compound	space group	case	theory	remark	result
hydrogen-terminated 4H-SiC(0001) with a single Si–H bond on every outermost Si atom	-	Mo atom (in ClMoO2; bonded to 2 O and Cl, and to Si of the surface) of the adsorbed product of the step Si-H* + MoO2Cl2 → Si-MoO2Cl* + HCl, at a coverage of 1.02/nm²	r²SCAN+rVV10	the product may have lower forms	bond length Mo-O 1.68 Å; bond length Mo-Cl 2.26 Å; bond length Mo-Si (to the surface) 2.69 Å; height above the adsorbate-free surface's top heavy atom 2.7 Å
few-layer WSe2 (N = 3, stacking order AbA BcB AbA)	-	stacking written from the bottom layer up, anion sites capitalized	optB86b-vdW	not checked against measurements	mean electrostatic potential at layer 2's atoms minus layer 1's (from the bottom) -39.3 mV; mean electrostatic potential at layer 3's atoms minus layer 2's (from the bottom) 39.3 mV
gaseous AlCl(NH2)2	-	name: diamidochloroaluminium	B2GP-PLYP-D3(BJ)//ωB97X-D3(BJ)	-	vertical ionization energy 9.69 eV
amorphous InGaZnO_x (In/Ga/Zn molar ratio 3/1/2)	-	Zn atom (bonded to 4 O; 3.00 Å from the defect) at interstitial H (charge +1; as a hydroxyl; nearest metals Zn at 2.3 Å, Zn at 2.4 Å, In at 2.6 Å, In at 2.6 Å and In at 2.8 Å)	LAK on r²SCAN geometries	such values missed their lab check; a learned potential made the glass	quadrupole coupling C_Q of ⁶⁷Zn 28.6 MHz
Pca2₁ HfO2 with 6.25% Ti on the cation sites	-	(111) thin film, in-plane biaxial strain +2%, one Hf30Ti2O64 quasirandom supercell, homogeneous ferroelectric switching with the path passing through the tetragonal polymorph	r²SCAN+rVV10	this method missed its lab check; the tetragonal structure is distorted; real films switch at far lower fields	intrinsic coercive field from the path's steepest slope (forward) 10.8 MV/cm; intrinsic coercive field from the path's steepest slope (backward) 17.0 MV/cm
amorphous HfO2 with 6.7 OH per nm²	-	HfCl4 adsorbed on a full inhibitor layer of trimethoxy(propyl)silane (bound by Si(nPr)(OMe)3 + H* → SiC5H13O2* + CH4O; 2.5 per nm²), 1.19 nm² cell	optB88-vdW//r²SCAN+rVV10	not checked against measurements; includes a rearrangement of the surface; it binds more strongly between the inhibitors; one patch of a glass that a learned potential made	molecular adsorption energy (negative if bound) -1.16 eV
RhF(NH2) → RhF + NH2 (gas phase)	-	-	B2GP-PLYP-D3(BJ)//ωB97X-D3(BJ)	not checked against measurements; a ground state's spin is unsure	bond dissociation energy at 0 K 2.77 eV
(010)-oriented 180° domain boundary in polar orthorhombic Hf0.5Zr0.5O2, space group Pca2_1	-	with the tetragonal pattern reversed and the polar layers shifted by half a cell, cations ordered in planes that alternate along c, at +1% biaxial strain across the polar axis	HSE06 on r²SCAN+rVV10 geometries	not checked against measurements	theoretical band gap (of a single domain, on the supercell's k-mesh) 5.60 eV; theoretical band gap (with the walls, on the supercell's k-mesh) 5.10 eV; valence band edge relative to a single domain's 0.35 eV; conduction band edge relative to a single domain's -0.15 eV
polar orthorhombic (Pca21) ZrO2 with Mg on 3.12% of the cation sites and W on 3.12% of the cation sites	-	stress-free, one quasi-random Zr30MgWO64 cell	DFT (PBEsol)	not checked against measurements	mean optical permittivity 5.55
clean (0001) face of hexagonal-phase La2O3	-	top La atom (originally bonded to 6 O) carrying 3 Cl and 1 PEt3 (the surface has 3 H on its O atoms), surface unit cell of 1.20 nm²	r²SCAN+rVV10	a state may be metastable	Bader charge of the La atom 2.10 e; total Bader charge of the ligands -2.31 e; outward displacement of the La atom 0.75 Å; length of the La atom's shortest bond to the surface 2.28 Å; number of the La atom's remaining bonds to the surface 3
H-passivated Si(001)-2×1, except at the reaction site, with a single subsurface Ga atom just below that site	-	reaction Ge2H6(g) → GeH3* + GeH3* (dissociative adsorption) at the two atoms of one dimer (bare Si and bare Si), surface cell area 2.36 nm²	HSE06-D3(BJ)//r²SCAN+rVV10	not checked against measurements; other bonds change too; the product isn't quite the equation's	reaction energy (from the separated reactants to the product) -0.90 eV
Rh(acac)(cod) adsorbed on Rh(111)	-	acac: acetylacetonate, cod: 1,5-cyclooctadiene	rev-vdW-DF2	-	longest Rh-C bond length within the adsorbate 2.15 Å
antipolar orthorhombic (Pbca) ZrO2 with Y on 12.5% of the cation sites and compensating vacancies on 3.12% of the O sites, with the dopants clustered on neighbouring sites	-	unstrained Zr28Y4O62 supercell	HSE06 on r²SCAN+rVV10 geometries	not checked against measurements; the polar phase is strongly distorted	highest filled level relative to the polar Pca21 phase's (aligned at the anions) 0.01 eV; lowest empty level relative to the polar Pca21 phase's (aligned at the anions) -0.04 eV
CaNi2Ge2	#139	-	r²SCAN + Boltzmann transport	this method missed its lab check	phonon-limited resistivity at 295 K (along a) 19.4 μΩ cm; phonon-limited resistivity at 295 K (along c) 16.4 μΩ cm; phonon-limited resistivity at 295 K (averaged over directions) 18.3 μΩ cm
O at the coincidence interface of Ru(0001) with β-Si3N4(0001)	-	solute substitution for Ru at a distance of 0.2 Å from the interface plane, one solute per 1.58 nm², 25:3 surface-cell coincidence, 30° rotation, strain on Si3N4 2.6% and 2.6%	r2SCAN meta-GGA	not checked against measurements; an idealized interface, with no sites tried inside the Si3N4; the solute relaxes over 1 Å off that site	segregation energy from an interstitial site in bulk Ru (negative if bound) -3.13 eV
gaseous Ir(MeCp)(C2H4)⁺	-	doublet, cation of: (ethylene)(methylcyclopentadienyl)iridium	ωB97X-D3(BJ)	-	shortest Ir-C distance (center to ligand) 2.094 Å; longest Ir-C distance (center to ligand) 2.262 Å; C2H4-Ir-MeCp angle 140 degrees
the gas-phase dissociation Pt(C2H4)(CO)2⁺ → Pt(CO)2⁺ + C2H4	-	-	ωB97M-V//ωB97X-D3(BJ)	not checked against measurements; far from the other functionals	dissociation energy at 0 K 1.54 eV
electron-impact ion-pair formation from gas-phase RuCl2(OH) yielding RuCl2⁺ and OH⁻	-	-	CCSD(T)//ωB97X-D3(BJ)	not checked against measurements; a ground state's spin is unsure	thermochemical threshold energy at 0 K 10.46 eV
gaseous HC3N⁺	-	doublet, cation of: cyanoacetylene	ωB97X-D3(BJ)	-	Hirshfeld charge on the CH group 0.49 e; least positive Hirshfeld charge on one C atom that bears no H 0.17 e; most positive Hirshfeld charge on one C atom that bears no H 0.24 e; Hirshfeld charge on the N atom 0.10 e; Hirshfeld spin population on the CH group 0.41; lowest Hirshfeld spin population on one C atom that bears no H 0.01
bare NiSi (010) substrate (Pnma axes, b < a, c)	-	W atom (in Cl4W; bonded to 4 Cl, and to Si and 2 Ni of the surface) of reacted WCl6 (split into Cl4W (on Ni and Si) and 2 × Cl (on Si)), at a coverage of 0.89/nm²	RPBE ΔSCF on r²SCAN+rVV10 geometries	not checked against measurements; the thin slab distorts; the surface is metastable, as it has a lower form; other products may be lower; less sure for a transition metal in a compound	core-level W 4f7/2 binding-energy shift (relative to W bonded to 6 Cl in gaseous WCl6, after adding the adsorbate-free surface's work function) -5.90 eV
phosphosilicate glass (P/Si molar ratio 0.125, simulated as Si32P4O74)	-	reaction P=O + HF → P(F)-OH of one molecule with one P=O bond, at one 1.46 Å bond picked as typical, with the attacked P bonded to 4 O, and the double bond's O to 1 P	r²SCAN on r²SCAN+rVV10 geometries	the same calculation in r2SCAN+rVV10 missed its lab check on reaction energies; the glass is a bond-switching model	reaction energy (from the free gas and the empty glass, negative if favourable) 0.04 eV
Zr adatom on Al-terminated D023 Al3Zr(101)	-	bulk-truncated surface, most stable termination	RPBE	the same calculation in r2SCAN missed its lab check on pure metals' adatoms; its lowest form is Zr on Al's site plus Al adatom; a lower path may exist; may include the magnetism of the slab's underside; uses lower magnetic states in which it wasn't relaxed	migration barrier (along [010]) 1.20 eV; activation energy of diffusion, formation plus migration (along [010], stoichiometric crystal at 300 °C) 2.71 eV; migration barrier counted from the lowest metastable state on its path (along [010]) 0.67 eV; migration barrier (across [010]) 1.77 eV; activation energy of diffusion, formation plus migration (across [010], stoichiometric crystal at 300 °C) 3.28 eV; migration barrier counted from the lowest metastable state on its path (across [010]) 1.24 eV
Ru(0001), with a quarter layer of O in hcp hollows (2×2)	-	band of the antisymmetric Ru-O stretch of O bonded to three Ru (8 modes per cell), 1.0 nm² cell	r²SCAN+rVV10	such values missed their lab check in r2SCAN+rVV10	harmonic wavenumber (intensity-weighted mean) 419 cm-1
Ge(100)-(2×1) with H-Ge-Ge-H surface dimers (one H per dimer atom)	-	reaction BuSH → SBu* + H* (by S-H scission; BuSH = butanethiol), surface cell area 1.28 nm², p = 10 Pa	transition-state theory on ωB97M-V//r²SCAN+rVV10	r2SCAN+rVV10 missed its lab check on sticking probabilities; the product can fall back, so it assumes a further step that takes 1 s	log10 of the net rate per site in s⁻¹, ignoring competing reactions (150 °C) -14.1; log10 of the net rate per site in s⁻¹, ignoring competing reactions (250 °C) -11.4; log10 of the net rate per site in s⁻¹, ignoring competing reactions (350 °C) -10.0; log10 of the net rate per site in s⁻¹, ignoring competing reactions (450 °C) -10.3